Computed values

HgNaBr₃ (space group P-1)
functional: r2SCAN+rVV10
energy spacing of the two uppermost valence bands: 0.08 eV

Y2Pt4AgGe3 (space group P-4m2)
functional: r2SCAN
ρλ figure of merit along the worst transport axis: 23.0 ×10⁻¹⁶ Ω m²

Y₂CaS₄ (space group Pnma)
functional: r2SCAN
average QTAIM atomic volume of Ca: 13.8 Å^3
average QTAIM atomic volume of Y: 14.4 Å^3
average QTAIM atomic volume of S: 30.9 Å^3

Ga₄RhBa (space group Pmma)
functional: r2SCAN
shear modulus G: 30.1 GPa
E-modulus: 77.1 GPa
Poisson's ratio: 0.28
mass per unit volume: 6.79 g cm⁻³
bulk modulus under hydrostatic loading: 56.9 GPa
A_U: 0.62

Pd₂NiSc₃ (space group P4/mmm)
functional: r2SCAN
Re(ε) at 633 nm: -3.4
absorptive part ε_2 of the complex permittivity for 633 nm light: 7.3

Ga₇NiLa₂ (space group I4₁md)
functional: r2SCAN
interband ε_2 at 0.5 eV: 91
interband ε_2 at 0.75 eV: 64
interband ε_2 at 1 eV: 40
interband ε_2 at 1.25 eV: 34
interband ε_2 at 1.5 eV: 28
interband ε_2 at 2 eV: 25

CaVC₂O₆ (space group R-3)
functional: r2SCAN+U
calculated band gap: 2.71 eV

VMgF₆ (space group P-1)
functional: r2SCAN+U
Pugh's ratio B/G: 0.68
longitudinal sound velocity v_L: 4.60 km s⁻¹
transverse sound velocity: 3.25 km s⁻¹
mean acoustic wave velocity: 3.52 km s⁻¹
Debye temperature T_D: 452 K
minimum lattice thermal conductivity: 1.1 W/(m·K)

PtTa₂Ti (space group P4₂/mmc)
functional: r2SCAN
ρλ figure of merit along the worst transport axis: 21.7 ×10⁻¹⁶ Ω m²

ThRb₆F₁₂ (space group R-3)
functional: r2SCAN
total spin magnetization with SOC: 2.00 μB per formula unit

Cd₄Rb₃F₁₂ (space group Im-3m)
functional: r2SCAN
unscreened intraband plasma energy: 1.84 eV
lowest plasmon frequency: 1.31 eV
spectral width of the transmission window above the plasmon: 5.87 eV
fraction of incident sunlight absorbed by an opaque specimen: 79 %
visible light transmission (VLT) through a 10 nm film: 99 %
interband ε_2 averaged over 800–2500 nm: 0.24

modified spinel Co₂SiO₄
functional: r2SCAN+U
maximum sphere-projected spin moment: 2.62 μB
altermagnetic stabilisation energy, min E_other − min E_AM: -7.0 meV per magnetic atom
measured: Co2SiO4 (Pnma): ordered moment 3.35 μB (single crystal, for Co, Co2 site (4c), neutron diffraction)